HSE06 on r2SCAN geometries predicts that an O atom (bonded to 2 In and 2 Zn; 3.32 Å from the defect) at interstitial H (charge -1; as a hydroxyl; nearest metals Zn at 2.5 Å, In at 2.7 Å, In at 2.7 Å, Zn at 3.1 Å and In at 3.3 Å) in reduced-density amorphous InGaZnO₄ (ρ = 5.24 g cm⁻³) (remark: such values missed their lab check; a learned potential made the glass; it may ionize in a larger cell; metals trap two of the electrons, and in HSE06 such forms are almost never as stable as charge +1; includes a lasting rearrangement of the glass) has a ¹⁷O NMR quadrupolar coupling parameter C_Q of 4.17 MHz.